## Se₀.₆₆Ge₀.₃₄ glass
r2SCAN+rVV10 results
remark: a learned potential made the glass
ρ: 4.195 g/cm^3
Young's modulus of elasticity: 16.2 GPa
average atomic coordination: 2.67
mean bond length: 2.380 Å
formation energy E_f: -0.193 eV/atom

## Pb₀.₁₉Al₀.₁₅La₀.₁₅Te₀.₅₁Ox glass
r2SCAN+rVV10 results
remark: a learned potential made the glass
ρ: 5.901 g/cm^3
Young's modulus of elasticity: 45.6 GPa
mean number of nearest neighbours around a cation: 4.76
mean bond length: 2.180 Å
formation energy E_f: -1.85 eV/atom

## B₀.₇₇C₀.₂₃ glass (density 1.886 g/cm³)
r2SCAN+rVV10 results
remark: a learned potential made the glass
Young's modulus of elasticity: 208 GPa
average atomic coordination: 4.80
mean bond length: 1.727 Å
formation energy E_f: 0.394 eV/atom
pressure: -6.0 GPa

## In₀.₉Mg₀.₁Ox glass
r2SCAN+rVV10 results
remark: a learned potential made the glass
ρ: 6.567 g/cm^3
Young's modulus of elasticity: 111 GPa
mean number of nearest neighbours around a cation: 5.46
mean bond length: 2.144 Å
formation energy E_f: -1.87 eV/atom